Calculated properties

At the LDA level, monoclinic AgSe in C2/c shows a density of states at the Fermi level of 0.420 states/eV per atom and a mean Fermi velocity of 6.341 10⁵ m/s.
According to LDA, a tetragonal TaNbSe8(110) slab in P422 (8.3 Å thick film) (remark: doubtful) has a density of states at the Fermi level of 0.459 states/eV per atom.
According to rVV10, a two-dimensional structure of tetragonal SnCuO2 in P4mm (1L nanosheet) (remark: doubtful) has a density of states at the Fermi level of 0.247 states/eV per atom.
At the GGA-PBE level, an orthorhombic CoB(100) slab in Pnma (10.2 Å thick film) shows a density of states at the Fermi level of 0.418 states/eV per atom.
According to r2SCAN+rVV10, the (100) surface of CoNiB2 in Pmn21 (7.4 Å film) has a density of states at the Fermi level of 0.618 states/eV per atom.
At the GGA-PBE level, a tetragonal FeO(101) slab in P42/mmc (4.9 Å thick film) (remark: not the ground state) shows a density of states at the Fermi level of 0.558 states/eV per atom, a spin polarisation near the Fermi level of -85.72 % and a largest spin moment on one atom of 2.867 μB.
According to GGA-PBE, the (010) surface of ZrTa in Cmmm (11.9 Å film) has a density of states at the Fermi level of 1.533 states/eV per atom.
At the GGA-PBE level, a hexagonal Mn3Pt(0001) slab in P63/mmc (7.9 Å thick film) (remark: doubtful) shows a density of states at the Fermi level of 0.535 states/eV per atom.
At the r2SCAN+SOC level, the (111) surface of W in Im-3m (10.1 Å film) shows a density of states at the Fermi level of 0.711 states/eV per atom.
According to GGA-PBE, an orthorhombic VCoCu(010) slab in Imm2 (3.5 Å thick film) has a density of states at the Fermi level of 1.205 states/eV per atom.
According to revPBE, trigonal TaMoCN in P3m1 has a density of states at the Fermi level of 0.248 states/eV per atom.
At the r²SCAN level, an orthorhombic ZrTi2N3(001) slab in Immm (9.3 Å thick film) shows a density of states at the Fermi level of 0.328 states/eV per atom.
According to PW91, the (110) surface of B2 CoFe in Pm-3m (16.1 Å film) has a density of states at the Fermi level of 0.612 states/eV per atom, a spin polarisation near the Fermi level of -50.78 % and a largest spin moment on one atom of 2.891 μB.
According to GGA-PBE, an Ag(110) slab (7.2 Å thick film) has a density of states at the Fermi level of 0.258 states/eV per atom.
According to r²SCAN, the (010) surface of PtNiGeSi in Pmc21 (11.9 Å film) has a density of states at the Fermi level of 0.471 states/eV per atom.
At the LDA level, an orthorhombic CaHfSi2(010) slab in Amm2 (10.0 Å thick film) shows a density of states at the Fermi level of 0.570 states/eV per atom.